DFT results

compound, space group, system, theory, remark, result
delta′-NbN, P63/mmc, "+3% uniaxial strain along [11-20], other dimensions held", PBEsol, -, average DOS within approximately ±0.2 eV of the Fermi level 0.224 states/eV per atom; average Fermi velocity 4.635 10⁵ m/s; strain-induced change in total energy 17.18 meV atom⁻¹; tension-positive uniaxial stress 17.00 GPa
iron antimonate (FeSbO₄), I4₁md, ferromagnetic configuration, r²SCAN, doubtful: the gap is so narrow that the bands may be crossed or inverted, theoretical electronic band gap 0.11 eV
C₂H₈ClNOGe, P1̄, -, G0W0+BSE, -, binding energy of the first direct exciton 1.601 eV; energy of the first bright exciton 5.368 eV; n_BSE(589 nm) 1.642
Pb₂CdSnS₄, Pmm2, -, PBEsol, -, formation energy per atom -0.50 eV/atom